First-principles data

Ba3CaTe4 (Cmmm) by r²SCAN+rVV10 → distance to the next valence band 0.00 eV